{"compound": "Pt2CuLi", "space_group": "Fm-3m, cubic", "method": "PET-MAD-S 1.6 (machine-learned potential)", "volume [Å³ per atom]": 13.2}
{"compound": "ordered HfZr0.5Ti0.5Si", "space_group": "Fmm2, orthorhombic", "method": "hybrid DFT (HSE06)", "volume [Å³ per atom]": 18.1}